Simulation summary

ordered Hf0.125Zr0.875N [#12], C substitutional on N (site 4 of 4), 1/24 substitution / optB88-vdW / DOS within ~0.4 eV of EF 0.323 states/eV per atom
Sc5 Si2 Te1 [#69], I substitutional on Te, 1/4 substitution / hybrid DFT (HSE06) / DOS within ~0.4 eV of EF 0.872 states/eV per atom
Hf2 N6 Sc3 Zr1 [#12], neutral Sc-site vacancy (site 1 of 2), periodic cell with 36 atoms / SOGGA11 / DOS within ~0.4 eV of EF 0.200 states/eV per atom
Ba1 Si2 Zn6 [#123], Ag substitutional on Zn (12-fold site), 1/24 substitution / DFT (r2SCAN) (remark: doubtful) / DOS within ~0.4 eV of EF 0.229 states/eV per atom
Ag1 Pd2 Te4 [#141], Se substitutional on Te, 1/16 substitution / HISS / DOS within ~0.4 eV of EF 0.430 states/eV per atom
Mo1 Re1 S3 Te1 [#6], neutral Li interstitial defect, periodic cell with 24 atoms / optB88-vdW / DOS within ~0.4 eV of EF 0.441 states/eV per atom
Co1 Ni2 Pt2 [#160], neutral Pt-site vacancy (next to 3 Ni and 9 Pt), periodic cell with 35 atoms / SOGGA / DOS within ~0.4 eV of EF 1.385 states/eV per atom / spin polarization near EF -55.78 % / M_tot per cell 26.21 μ_B / largest atomic spin magnetic moment 1.909 μ_B
Mo1 P2 [#36], Ag substitutional on Mo, 25% Ag doping / hybrid DFT (HSE06) / DOS within ~0.4 eV of EF 0.230 states/eV per atom
Mo3 Nb1 S2 Se6 [#156] / r2SCAN+rVV10 / DOS within ~0.4 eV of EF 0.222 states/eV per atom
Al1 La2 Mg1 [#123], Zn substitutional on Al, 1/8 substitution / DFT-PBEsol / DOS within ~0.4 eV of EF 0.848 states/eV per atom
Pt3 V2 [#139] / hybrid DFT (HSE06) / DOS within ~0.4 eV of EF 0.512 states/eV per atom
RhZn2Al6 [P31m], neutral Zn-on-Al antisite (13-fold site), 27-atom cell / r2SCAN+D3(BJ) / DOS within ~0.4 eV of EF 0.334 states/eV per atom
Au2 Nb9 Pd25 [#5], far configuration / optPBE-vdW / DOS within ~0.4 eV of EF 0.541 states/eV per atom
BaSrCaRuO6 [F-43m] / PBEsol+SOC (remark: not the ground state) / DOS within ~0.4 eV of EF 0.404 states/eV per atom / largest atomic spin magnetic moment 1.158 μ_B / maximum absolute local orbital moment 0.065 μ_B
FePd2Ni5 [I4/mmm], neutral Ni vacancy (next to 4 Fe and 8 Ni), 32-atom cell / HISS (remark: doubtful: the cells may be in different spin or electronic states, so their differences needn't come from the stated change) / DOS within ~0.4 eV of EF 0.275 states/eV per atom / spin polarization near EF -14.97 % / M_tot per cell 32.3 μ_B / largest atomic spin magnetic moment 3.326 μ_B
CoAgCu6 [P4/mmm] / DFT-PBEsol / DOS within ~0.4 eV of EF 0.709 states/eV per atom / spin polarization near EF -54.49 % / largest atomic spin magnetic moment 1.252 μ_B
Au1 P1 Sr1 [#187] / hybrid DFT (HSE06) / DOS within ~0.4 eV of EF 0.160 states/eV per atom
Au1 Zn2 Zr1 [#216], neutral H interstitial defect, periodic cell with 32 atoms / DFT (r2SCAN) / DOS within ~0.4 eV of EF 0.343 states/eV per atom
S2 Se4 Sn2 Ta1 [#156] / rev-vdW-DF2 / DOS within ~0.4 eV of EF 0.298 states/eV per atom
V5Ga3 [Fmmm] / hybrid DFT (HSE06) / DOS within ~0.4 eV of EF 0.438 states/eV per atom
SrNiSi [P4/nmm], neutral Sr vacancy, 24-atom cell / DFT-PBEsol / DOS within ~0.4 eV of EF 0.723 states/eV per atom
Au2 Ga1 Y3 [#123], neutral native Y interstitial, periodic cell with 24 atoms / DFT-PBEsol / DOS within ~0.4 eV of EF 0.629 states/eV per atom
Al7 La3 Mg2 [#166], Zn substitutional on Al (7-fold site), 1/28 substitution / r2SCAN+D3(BJ) / DOS within ~0.4 eV of EF 0.387 states/eV per atom
beta-Ti3Au / TASK / DOS within ~0.4 eV of EF 0.877 states/eV per atom
Al4 Cu1 Ru1 W2 [#25], Si substitutional on Al (next to 6 Al, 2 Cu and 4 W), 1/16 substitution / DFT-PBEsol / DOS within ~0.4 eV of EF 0.501 states/eV per atom
Se10 Ta4 W1, Bi substitutional on Ta (site 4 of 4) in a sheet, 1/8 substitution / vdW-DF2 / DOS within ~0.4 eV of EF 0.465 states/eV per atom
Ge2 Sn1 [#63] / OFR2 / DOS within ~0.4 eV of EF 0.187 states/eV per atom
Al2 Ca1 Si2 [#194] / DFT (r2SCAN) / DOS within ~0.4 eV of EF 0.145 states/eV per atom
Cu4 La1 Pt1 [#216], Ga substitutional on Pt, 1/4 substitution / hybrid DFT (HSE06) / DOS within ~0.4 eV of EF 0.350 states/eV per atom
Mn2 Ni9 Sb1 [#123], Si substitutional on Sb, 1/4 substitution / BEEF-vdW / DOS within ~0.4 eV of EF 0.906 states/eV per atom / spin polarization near EF 0.48 % / M_tot per cell 39.59 μ_B / largest atomic spin magnetic moment 3.271 μ_B
As1 B2 Nb5 [#69], neutral H interstitial defect, periodic cell with 32 atoms / HSE03 / DOS within ~0.4 eV of EF 0.263 states/eV per atom
Fe2 Si4 Zr3 [#12], Hf substitutional on Zr (13-fold site), 1/9 substitution / HISS+SOC / DOS within ~0.4 eV of EF 0.281 states/eV per atom